Task: estimate the OFR2 result for a neutral Fe_V center in V3FeGaSe8 (R3m) (26-atom simulation cell) (remark: doubtful: the cells may differ in a second way, such as a distortion that only some of them made, so their differences needn't come from the stated change).
Answer: DOS near EF (about ±0.4 eV) 0.439 states/eV per atom, spin polarisation near the Fermi level 38.41 %, total spin magnetic moment of the cell 12.97 μB and maximum local spin moment 2.385 μB

Task: estimate the r2SCAN meta-GGA result for VCoNi2Si5(100) (Imm2) (film 7.6 angstroms in thickness).
Answer: DOS near EF (about ±0.2 eV) 0.347 states/eV per atom

Task: estimate the DFT (PBEsol) result for a neutral Ni_Mn center (14-fold site) in Mn4Co5Ni (P4/mmm) (40-atom cell, μi = μi(pure element)).
Answer: ΔEf 0.08 eV

Q: What does DFT (PBEsol) give for a Ru_Al center in D03-ordered Fe3Al (sublattice concentration 1/8)?
A: The substitution energy E_sub is 1.39 eV.